With r2SCAN+rVV10, we obtain for the band of the antisymmetric Hf-Cl stretch of Cl bonded to Hf (2 modes per cell) at the reacting site after the step Si-H* + HfCl4 → Si-HfCl3* + HCl on Si(110):H with one H on every atop site (A_cell = 1.3 nm²) (remark: the product may have lower forms) a mean length of the stretching bonds of 2.300 Å and a Cartesian force constant between the bond's two atoms (along the bond) of 16.2 eV/Å².
Calculations on the band of the O-H stretch of OH bonded to Si (2 modes per cell) at the reacting site before the step O-H* + SiMe3Cl → O-SiMe3* + HCl on amorphous SiO2 with 4.1 OH per nm² (1.5 nm² cell) with rev-vdW-DF2 (remark: one small patch, and a learned potential made the glass) yield a mean length of the stretching bonds of 0.970 Å.
Calculations on the band of the symmetric C-H stretch of CH3 bonded to Si (2 modes per cell) at the reacting site after the step N-H* + SiMe2(NMe2)2 → N-SiMe2(NMe2)* + HNMe2 on β-Si3N4(0001) with 6.0 NH2/nm² and 6.0 NH/nm² (A_cell = 1.5 nm²) with rev-vdW-DF2 (remark: the product may have lower forms) yield a mean length of the stretching bonds of 1.104 Å.